First-principles data

Task: estimate the SevenNet-l3i5 (machine-learned potential) result for RbAgGeF6 (P3m1).
Answer: lowest q = 0 optical phonon frequency ν_opt (minus sign if imaginary) -75.82 cm⁻¹

Q: What does r2SCAN+rVV10 give for Pd4Sn2Si3 (Amm2, No. 38) (keeping the Pd4Ge2Si3 lattice)?
A: The DOS within ~0.2 eV of EF is 0.365 states/eV per atom.

Task: estimate the r²SCAN result for BaCa2Ti3O9 (Cmmm, No. 65).
Answer: mean atomic volume 12 Å3/atom

Q: What does r²SCAN give for Cs2KSbI6 (Fm-3m, No. 225)?
A: The calculated bandgap is 2.6 eV.

Q: What does GGA-PBE give for InAlN2 (Pna21, No. 33)?
A: The electron effective mass m* is 0.18 m_e.

Q: What does GGA-PBE give for PtPd5Ge2Si (Pm, No. 6) (-2% strain applied along the [100] axis)?
A: The DOS within ~0.2 eV of EF is 0.223 states/eV per atom, the strain-induced change in total energy is 1.555 meV/atom and the applied uniaxial stress (σ > 0 for tension) is -1.710 GPa.

Q: What does PET-OMat-S (machine-learned potential) give for GeSi2C2Sn (Imm2, No. 44)?
A: The lowest q = 0 optical phonon frequency ν_opt (minus sign if imaginary) is 89.56 cm⁻¹.

Task: estimate the PET-MAD-S 1.6+D3(BJ) (machine-learned potential) result for alpha-PtO2 (P-3m1, No. 164).
Answer: mean atomic volume 11 Å3/atom

Q: What does SevenNet-l3i5 (machine-learned potential) give for Sr2TiRuO6 (P4/mbm, No. 127) ((001)-plane biaxial strain: +2%)?
A: The strain-induced change in total energy is 8.157 meV/atom and the average in-plane normal stress (+ tensile, − compressive) is 5.249 GPa.

Q: What does SevenNet-l3i5 (machine-learned potential) give for B1 HfC (remark: without LO-TO splitting)?
A: The top zone-centre optical mode is 314 cm⁻¹.

Measurements on unstrained SiC (21R, R3m) find a = 3.073, c = 52.78 Å (300 K). Measurements on unstrained SiC (2H wurtzite, P63mc) find a density of 3.2 g/cm³ (single crystal, X-ray density, X-ray diffraction).
Task: estimate the GGA-PBEsol result for 21R-SiC (R3m) (+1.5% uniaxial strain along [0001]).
Answer: a-axis lattice constant 3.077 Å, lattice parameter c 53.69 Å, volumetric mass density 3.177 g/cm^3, average nearest-neighbor distance 1.890 Å, minimum distance from C to its nearest neighbors 1.889 Å and longest C bond length in the first coordination shell 1.915 Å

Task: estimate the SCAN result for Zr4TiN5 (R-3m, No. 166) (remark: doubtful: it includes the strain energy of another functional's geometry).
Answer: formation energy from the elements -2.0 eV per atom